First-principles data

| compound | symmetry | case | theory | remark | result | lab value |
|---|---|---|---|---|---|---|
| CaCuW2O8 | P-1 | neutral vacancy on the O sublattice (site 3 of 4), 36-atom supercell | HSE06 | doubtful | theoretical largest eigenvalue gap in the neighborhood of the Fermi level 1.537 eV | - |
| FrScSe2 | P63/mmc | (11-20) surface, film 6.0 angstroms in thickness | PBEsol | - | ionisation energy 3.78 eV | - |
| La3RhIn3Sn2 | P31m | neutral vacancy on the Sn sublattice, relative to the pure elements, supercell of 27 atoms | r2SCAN+SOC | doubtful: it includes the strain energy of another functional's geometry | defect formation energy 1.82 eV | - |
| Sn2BiSbSe5 | Cm | (010) surface, film 5.8 angstroms in thickness | PBEsol | - | γ_surf 0.15 J/m² | - |
| TiNb7 | I4/mmm | (100) surface, film 4.6 angstroms in thickness | r2SCAN+SOC | - | theoretical energy band gap 0.00 eV | bulk Nb0.875Ti0.125 (alloy, Im-3m): band gap = 0 eV (a metal, no gap) |
| Au3Ag | P63/mmc | neutral vacancy on the Au sublattice, 24-atom supercell | PBEsol | - | density of electronic states g(E) within roughly 0.4 eV on either side of the Fermi level 0.266 states/eV per atom | - |
| Mg2Pd3Zn4 | C2/m | (010) surface, film 7.8 angstroms in thickness | r2SCAN | - | γ_surf 1.30 J/m² | - |
| Cs2SbOF5 | I4mm | - | HSE06 | - | cell parameter a 6.415 Å; lattice constant c 10.03 Å; mass density 4.013 g cm⁻³; ⟨d_NN⟩ 2.213 Å; shortest interatomic distance d_min 1.830 Å | - |
| Fe5Pt2PdNi2 | Pmmm | - | HSE12s | doubtful: the cells may be in different spin or electronic states, so their differences needn't come from the stated change | density of electronic states g(E) within roughly 0.2 eV on either side of the Fermi level 0.300 states/eV per atom; spin polarization around the Fermi energy -37.98 %; maximum local spin moment 3.625 μ_B | - |
| HfNb3CN2 | C2 | B substituting for C, 1 in 5 | HSE06 | - | density of electronic states g(E) within roughly 0.4 eV on either side of the Fermi level 0.306 states/eV per atom | - |
| Na2SrPbCl6 | R3 | - | HSE06 | - | theoretical largest eigenvalue gap in the neighborhood of the Fermi level 5.352 eV; theoretical energy separation between the highest filled and lowest empty states 5.352 eV | - |
| ZrSnS2Se2 | P-3m1 | substitutional Al on the Sn site, 1-in-4 replacement | r2SCAN+rVV10 | - | theoretical largest eigenvalue gap in the neighborhood of the Fermi level 0.302 eV; theoretical energy separation between the highest filled and lowest empty states 0.000 eV | - |